Simulation summary

We ran rev-vdW-DF2 on the reaction CH3NHCCH* → CH3NCCH* + H* on Al/Cu-terminated θ-CuAl2(101) (remark: the surface itself rearranges) and found that its length of the breaking N-H bond in the transition state is 1.58 angstrom, its magnitude of the imaginary frequency at the transition state in the rigid-slab approximation is 1088 cm⁻¹, its total net Bader charge of the adsorbed species in the TS geometry is -1.95 e and its ZPE correction to the forward barrier is -0.23 eV. When the reaction Si-N + H2S → Si-SH + H-N of one molecule with one Si-N bond in amorphous SiOCN with 11% H (modelled as Si40O40N18C10H14) (at one 1.74 Å bond picked as typical, with the attacked Si bonded to 3 O and 1 N, and the leaving N to 1 H and 2 Si at angles of 107° and 139° to the bond) is calculated with PBE0-D3(BJ) on r²SCAN+rVV10 geometries (remark: barely checked against measurements; the glass is a bond-switching model; probably about 0.2 eV too low, to judge by coupled cluster on molecules; the attacked bond doesn't fully break), the transition-state energy relative to the gas-phase molecule and pristine glass is 2.13 eV and the reaction barrier measured from the molecule's most stable state beside the bond is 2.61 eV. We ran HSE06 on the S_Si–H complex near the Si(001)/Si4O5N2 interface (in the silicon, 2.9 Å away from interface 1) (remark: one site in one model; one charge is only metastable; this method missed its lab check) and found that its E(0/-1) − E_V, with E_V of Si is 1.44 eV. When the Si-N pair (Si_Al–N_O) in alpha-alumina (charge +1, spin 1/2, about C1 symmetry, nucleus: O with 4 Al at 1.85 to 2.02 Å, 2.69 Å from the atom with the most spin) is calculated with HSE06, the p-projected spin magnetization within the atom's PAW sphere is 0.026 electrons. When amorphous TaC with one Ta atom replaced by Mg (site average) is calculated with RPBE on r²SCAN geometries (remark: not checked against measurements; a learned potential made the glass; some hops don't start from their lowest state; only 2 sites gave a value; sites were chosen for an easy hop of the host's atom), the attractive interaction energy with a neighbouring Ta vacancy (negative if repulsive) is 0.10 eV. We ran ωB97X-D3(BJ) on gaseous CoCp(CO)(CNMe)⁻ (doublet, anion of: carbonyl(cyclopentadienyl)(methyl isocyanide)cobalt) and found that its sum of Hirshfeld spin populations on C and O of the carbonyl ligand is -0.15 and its Hirshfeld spin population on the methyl isocyanide ligand is -0.48. When the reaction 5 MoH2Cp2(g) + Si3H8(g) → Mo5Si3(s) + 10 CpH(g) + 4 H2(g) is calculated with CCSD(T) with measured sublimation enthalpies and rev-vdW-DF2's formation energy of the solid, the reaction enthalpy ΔH at T = 298 K is -4.44 eV. We ran r²SCAN+rVV10 on the band of the bend of CH bonded to two C and Rh (mixed with the C-C stretch of CH bonded to two C and Rh; the highest in wavenumber of 6 such; 2 modes per cell) at the reacting site before the step C5H5* + H* → CpH (earlier: CpH dissociates at a bond to H) on bare Rh(111) (1.0 nm² cell) (remark: not checked against measurements) and found that its integrated IR absorption intensity per cell, polarised along the surface normal is 0.0 km/mol. When 4-layer GaSe with AbbA BccB CbbC AccA stacking (stacking notation starts at the bottom, capitals mark anions) is calculated with optB86b-vdW (remark: not checked against measurements), the valence band edge E_v relative to the vacuum above the top surface is -5.386 eV and the CB edge position vs. top vacuum level is -4.273 eV. When a Si interstitial in zinc blende silicon carbide (3C polytype, charge +3, spin 1/2, about C3v symmetry, nucleus: Si with 4 C at 1.82 to 1.83 Å and 6 Si at 2.38 to 2.40 Å, part of the defect and with the most spin) is calculated with DD-PBE0 on HSE06 geometries (remark: the cell is far too small for this state; the isotropic part lacks core polarization), the ²⁹Si Fermi contact term is -2.34 MHz and the ²⁹Si dipolar hyperfine coupling T (A∥ = a_iso + 2T) is -2.28 MHz. We ran LAK on r²SCAN geometries on a Ga atom (bonded to 4 O; 3.15 Å from the defect) at an O vacancy with one H 3.7 Å away (charge -1; as H on metal; the missing O was bonded to 1 Ga and 3 Zn; the metals nearest to the vacant site are Ga at 1.3 Å, Ga at 1.7 Å, Zn at 2.3 Å, Zn at 3.3 Å and Zn at 3.4 Å) in amorphous In-Ga-Zn-O (In:Ga:Zn = 1:3:6) (remark: such values missed their lab check; a learned potential made the glass; metals trap two of the electrons, and in HSE06 such forms are almost never as stable as charge +1) and found that its ⁷¹Ga QCC (C_Q) is 15.6 MHz. We ran r²SCAN on Mn_i migration in gallium arsenide (GaAs) (path: the lowest for long-range travel, charge +1) (remark: a rival form or path lies close; this method missed its lab check) and found that its migration barrier at a hydrostatic volumetric strain of -1.5% is 0.332 eV, its migration barrier at a hydrostatic volumetric strain of +1.5% is 0.300 eV, its lowest migration barrier over all orientations under -2% biaxial strain in the (001) plane is 0.318 eV, its lowest migration barrier over all orientations under +2% biaxial strain in the (001) plane is 0.279 eV, its activation energy for migration in the most favorable orientation, uniaxially stressed along [110] to -1% strain is 0.317 eV and its activation energy for migration in the most favorable orientation, uniaxially stressed along [110] to +1% strain is 0.320 eV. We ran harmonic transition-state theory on r²SCAN+rVV10//rev-vdW-DF2 on the reaction Ru(acac)3* → Ru(CH3C(O)CC(CH3)O)(acac)2* + H* on Al-terminated RuAl(100) precovered with 11.2 H per nm² (1.61 nm² cell, acac: acetylacetonate) (remark: the same calculation in rev-vdW-DF2 missed its lab check on clean surfaces' barriers; the barrier may be far too high, as the path may not begin at the reactant's lowest pose; any barrier to entering the layer is left out; may be too fast, as any rise to the separated fragments isn't counted) and found that its log10 of the unblocked reaction probability per gas-surface encounter at 300 °C (no blocking by the layer) is 0.0. We ran RPBE//r²SCAN+rVV10 on the etch step (*O)SiF3 + F(g) → *O• + SiF4(g) (F• breaking the last Si-O back bond, from the Si side; once the site has reacted with 1 HF) on amorphous SiO2 with 4.1×10¹⁴ F atoms/cm² (initial bond lengths at one Si site: Si–F 1.56, 1.56, 1.57 Å, Si–O 1.60 Å, cell area 1.45 nm²) (remark: r2SCAN+rVV10 missed its lab check on barriers; one patch of a glass that a learned potential made; one site of one small amorphous model; semilocal DFT tends to lower or remove radicals' barriers; the surface is metastable, as it has a lower form) and found that its barrier height measured from the adsorbed state is 0.00 eV, its energy of the TS referenced to the separated reactants is -0.16 eV, its barrier for the reverse step, starting from the adsorbed products is 0.78 eV and its highest overall barrier between any state and a later state, with the desorption step counted is 0.00 eV. We ran r²SCAN-D4//ωB97X-D3(BJ) on the gas-phase reaction Hf(CH3)2Cp2 + SiH3OSiOSiH3 → Hf(Si(CH3)(OSiH3)2)(CH3)Cp2 (second reactant: a molecular model of a twofold Si, which is a silylene; surface modeled: silica) (remark: not checked against measurements) and found that its activation enthalpy at 298 K relative to the separated reactants on the singlet surface is -17.1 kJ mol⁻¹. We ran rev-vdW-DF2//r²SCAN+rVV10 on H2 on GaN(0001) with the top Ga atoms 75% OH- and 25% H2O-covered (not dissociated, surface concentration 0.95E14 cm-2) (remark: not checked against measurements; the slab has an unscreened polarization field; the surface is metastable, as it has a lower form) and found that its adsorbate binding energy E_b (more negative = stronger binding) is -0.07 eV. When an O atom (in C8H18HfO2; bonded to C and Hf, and to Hf of the surface) of the adsorbed product of the step O-H* + O-Hf(OtBu)3* → (O)2Hf(OtBu)2* + tBuOH (earlier: Hf(OtBu)4 binds at O-H and loses OtBu as tBuOH) on hydroxylated monoclinic HfO2 (-111) facet with 2.3 terminal OH and 2.3 μ-OH groups per nm² (coverage = 0.76/nm2) is calculated with HSE06 ΔSCF on r²SCAN+rVV10 geometries (remark: its lab check passed, but had no case like this; the product may have lower forms), the O 1s binding energy (referenced to the vacuum level of the adsorbate-free surface, calibrated to one measured line) is 535.97 eV and the O 1s core-level shift with respect to the substrate line is 0.77 eV. When the third transition state in the aqueous cleavage of the Si-Si bond of Si(OH)-Si at a corner of a ten-atom cage cut from silicon and capped with H, as on a (111) face (a cluster model of silicon) by water (helped by H3PO4) (3 further explicit waters, etchant at 1 mol/L, associative path; at this point: 2 H transfers) is calculated with B3LYP-D4/C-PCM, the Si–Si(leaving group) distance is 4.182 angstrom and the imaginary frequency magnitude is 718 cm⁻¹. When cleavage along a (111) plane doped with Ca at Ir sites in cubic iridium (Ir) (Fm-3m, no. 225) (Ca coverage 3.91 atoms nm⁻² or 1 per 4 primitive 1×1 cells, no net cell charge, cleavage through a 2.22 Å interlayer gap) is calculated with PBEsol on rescaled r²SCAN geometries (remark: not checked against measurements), the relaxed cleavage energy (sum over both faces) is 3.98 J m-2. We ran CCSD(T)//ωB97X-D3(BJ) on the gas-phase reaction BBr3 + (CH3)2NNH2 → BBr2NHN(CH3)2 + HBr and found that its enthalpy change from reactants to products at 298 K is -72.1 kJ mol⁻¹. When an O atom (neighbours Ga at 1.99 Å (which has 5 O), In at 2.09 Å (4 O), In at 2.15 Å (5 O), In at 2.65 Å (6 O)) in amorphous In-Ga-O with In:Ga = 2:1 (defect-free cell from quench 4, reconstructed into a lower-energy geometry, 1 eV spectral smearing, energy scale anchored to the experimental peak of ZnO) is calculated with r²SCAN with half a core hole (remark: not checked against measurements; a learned potential made the glass), the O K-edge XANES peak height (absolute cross section, peak 1 of 3) is 0.76 Mb, the σ_peak (O K-edge, 2nd of 3 peaks) is 0.68 Mb and the O K-edge absorption cross section at the 3rd of 3 peaks is 1.06 Mb. When the surface reaction BH2N(C(CH3)(NCH3))(CH3)(ads) → Me-amd(ads) + BH2(ads) on Co(0001) (Me-amd: N,N'-dimethylacetamidinate) is calculated with harmonic transition-state theory on r²SCAN+rVV10//rev-vdW-DF2 (remark: the same calculation in rev-vdW-DF2 missed its lab check on barriers), the log10 of the reverse reaction rate per site in s⁻¹ at unit coverages and 300 °C is 10.4 and the common logarithm of the reaction probability per molecule striking the surface from the gas at 300 °C is 0.0. When Mn_i migration in orthorhombic rhodium silicide (RhSi) (Pnma, no. 62) (lattice constants ordered as b < a < c) is calculated with optB86b-vdW on r²SCAN geometries, the magnetic moment of Mn in the lowest-energy state is 1.60 Bohr magnetons. When vacancy-mediated migration of Ag in tetragonal Ru2Al3 (I4/mmm, no. 139) (Al-substitutional, in a pair with V_Al, rich limits at Δμ_i = 0 or zero vacancy formation energy, whichever is reached first, without other compounds) is calculated with PBEsol on r²SCAN geometries (remark: the same calculation in r2SCAN missed its lab check; an upper bound; diffusion in real samples may be far faster), the diffusion activation energy at the equilibrium vacancy concentration under Ru-rich conditions is 2.86 eV and the diffusion activation energy at the equilibrium vacancy concentration under Al-rich conditions is 3.98 eV. When the aqueous equilibrium [Ru(C3H2O4)2(H2O)2]⁻ + C3H2O4²⁻ ⇌ [Ru(C3H2O4)3]³⁻ + 2 H2O (ligand, in any protonation state: malonate) is calculated with ωB97M-V/SMD//B3LYP-D4 with 12 explicit outer waters (remark: this method missed its lab check; the method's mean absolute error on like measurements is 2.5 log units), the log K for binding at 25 °C is 2.3 and the Δ_rG° at 25 °C is -13.1 kJ mol⁻¹. We ran r²SCAN on r²SCAN+rVV10 geometries on a surface O atom (bonded to H and 3 Zn; donating an H bond to O; 1.6 Å below the adsorbate-free surface's top heavy atom) beside reacted MoF6 (turned into F6MoO (with O from the slab, on Zn)) on hydroxylated wurtzite ZnO(10-10) with 3.0 on-top OH, 3.0 μ-OH and 3.0 H2O per square nanometre (coverage = 0.75/nm2) (remark: other products may be lower) and found that its Q_Bader of O (ground state) is -1.35 e and its Bader charge on O in the core-hole state, including the charge of the hole is -0.86 e. We ran optB88-vdW//rev-vdW-DF2 on SiH3 adsorbed on Si-terminated IrSi(011) (axes b < a < c) precovered with 15.3 Si per nm² (slab area 1.57 × 10⁻¹⁴ cm² per cell) (remark: the same calculation in rev-vdW-DF2 missed its lab check on clean surfaces; an adsorbed state may be short-lived; the layer is metastable) and found that its change in adsorption energy relative to the clean surface (positive = weaker binding) is 0.35 eV. When Ga(C2H5)3 adsorbed on a bare Pd(111) slab (not dissociated, surface concentration 0.95E14 cm-2) is calculated with vdW-DF2 (remark: the same calculation in r2SCAN+rVV10 missed its lab check; at best metastable, as a reacted form is lower in r2SCAN+rVV10), the adsorbate binding energy E_b (more negative = stronger binding) is -0.93 eV. When Ru-site Mg in cubic RuTi (Pm-3m, no. 221) is calculated with r²SCAN, the Bader charge on Mg is 1.50 e, the local magnetic moment on Mg is 0 Bohr magnetons, the Ω_rel is 4.6 Å^3, the shortest Mg-Ti interatomic distance is 2.71 angstrom and the shortest Mg-Ru interatomic distance is 3.05 angstrom. We ran r²SCAN+rVV10 on the band of the wag of NH2 bonded to Hf (mixed with the torsion of NH2 bonded to Hf; the higher in wavenumber of 2 such; one mode per cell) at the reacting site after the step N-Hf(NH2)(NMe2)2* + NH3 → N-Hf(NH2)2(NMe2)* + HNMe2 (earlier: Hf(NMe2)4 binds at N-H and loses NMe2 as HNMe2, then NH3 replaces the grafted group's NMe2 with NH2, releasing HNMe2) on (0001) surface of β-Si3N4 bearing 6.0 NH2 and 6.0 NH per square nanometer (computational cell 1.5 nm² in area) (remark: not checked against measurements; the product may have lower forms) and found that its integrated IR absorption intensity per cell, polarised along the surface normal is 15 km/mol. When the gas-phase reaction SiI3CH3 + HI → SiI4 + CH4 is calculated with CCSD(T)//ωB97X-D3(BJ) (remark: the same calculation in ωB97M-V missed its lab check on activation energies; its basis overbinds saddles with such heavy atoms, so the barrier is probably too low), the activation enthalpy at 298 K relative to the separated reactants on the singlet surface is 218.5 kJ mol⁻¹. When polar orthorhombic (Pca21) Hf0.5Zr0.5O2 with Y on 12.5% of the cation sites and F on 6.25% of the anion sites (stress-free, one quasi-random Hf14Zr14Y4O60F4 cell, lowest unconstrained path found for polarization reversal in 32 formula units) is calculated with PBEsol (remark: not checked against measurements), the activation barrier for ferroelectric switching is 38.0 meV per formula unit.